VP2O7 (P-1) by r2SCAN+U shifted to the HSE06 gap -> direct-transition absorption onset at α = 1 × 10⁴ cm⁻¹ 2.79 eV, calculated absorption onset energy minus bandgap 0.08 eV, direct-transition absorption onset at α = 10 × 10⁴ cm⁻¹ 3.00 eV, direct optical absorption coefficient α at λ = 589 nm 0.00 per μm, ideal solar cell efficiency for a 0.5 μm thick absorber with direct absorption only 6.1 %
CdNpBr6 (C2/m) by r2SCAN+rVV10 shifted to the HSE06 gap -> direct-transition absorption onset at α = 1 × 10⁴ cm⁻¹ 3.01 eV, calculated absorption onset energy minus bandgap 0.17 eV, direct-transition absorption onset at α = 10 × 10⁴ cm⁻¹ 3.43 eV, direct optical absorption coefficient α at λ = 589 nm 0.00 per μm, ideal solar cell efficiency for a 0.5 μm thick absorber with direct absorption only 3.9 %
YRbP2O7 (P2_1/c) by r2SCAN shifted to the HSE06 gap -> direct-transition absorption onset at α = 1 × 10⁴ cm⁻¹ 7.98 eV, calculated absorption onset energy minus bandgap 1.11 eV, direct-transition absorption onset at α = 10 × 10⁴ cm⁻¹ 8.27 eV, direct optical absorption coefficient α at λ = 589 nm 0.00 per μm, ideal solar cell efficiency for a 0.5 μm thick absorber with direct absorption only 0.0 %
Sr5Co2F16 (Ccce) by r2SCAN+U shifted to the HSE06 gap -> direct-transition absorption onset at α = 1 × 10⁴ cm⁻¹ 4.50 eV, calculated absorption onset energy minus bandgap 0.33 eV, direct-transition absorption onset at α = 10 × 10⁴ cm⁻¹ 5.24 eV, direct optical absorption coefficient α at λ = 589 nm 0.00 per μm, ideal solar cell efficiency for a 0.5 μm thick absorber with direct absorption only 0.0 %